Simulation summary

Formula & System & Functional & Shortest bond from adsorbate Hf to surface Ru [Å] \\
\hline
Hf(OiPr)4 adsorbed on bare Ru(0001) & not dissociated, surface concentration 0.63E14 cm-2 & vdW-DF2 & 2.69 \\